DFT results

DFT (PBEsol) predicts that rhombohedral ordered ZnGa1.5Al0.5O4 [R-3m] (+3.6% shear strain between [1-100] and [0001]) (remark: doubtful) has a harmonic average of the effective mass of holes over crystal directions of 1.420 m0.
DFT-LDA predicts that IBr3 [P-1] (at 4 GPa) (remark: doubtful) has an effective mass of electrons of 0.23 m0.
DFT (PBEsol) predicts that GdAgO2 [R-3m] has a polycrystalline shear modulus in the Voigt-Reuss-Hill approximation of 27.09 GPa, a VRH-averaged elastic modulus E of 75.28 GPa, an elastic constant C11 of 167.0 GPa, an elastic constant C12 of 64.47 GPa, an elastic constant C13 of 83.20 GPa and an elastic constant C33 of 248.2 GPa.
PET-OMAD-S (machine-learned potential) predicts that orthorhombic In2SnS [Pmn2_1] has a ΔH_f of -0.17 eV atom⁻¹.